wurtzite AlP (P63mc), +1.6% biaxial strain in the (0001) plane, other dimensions held; r2SCAN; mean nearest-neighbor separation: 2.392 angstrom; minimum first-shell distance around P: 2.392 angstrom; longest P bond length in the first coordination shell: 2.396 angstrom
Ag$_{2}$SrS$_{2}$ (I4/mmm), on the lattice of BaAg2S2; PBEsol; mean nearest-neighbor separation: 2.785 angstrom; mean bond length between the Sr site and its 8 nearest neighbours: 3.253 angstrom
Al$_{2}$NP (Pmn2$_{1}$), on the lattice of Ga2NP; r2SCAN; mean nearest-neighbor separation: 2.040 angstrom; average distance from the Al site to the atoms in its nearest-neighbour shell: 2.019 angstrom
Ta$_{4}$C (I4$_{1}$/amd), on the lattice of V4C; r2SCAN; mean nearest-neighbor separation: 2.018 angstrom; average distance from the Ta site to the atoms in its nearest-neighbour shell: 2.018 angstrom